Within TASK, Sn on Ga's site near the interface of amorphous Al2O3 on β-Ga2O3(-201) (2.3 Å into the β-Ga2O3 from interface 1) (remark: one site in one model; shallow levels aren't counted) is found to have a stable charge across the gap of β-Ga2O3 of 1 e.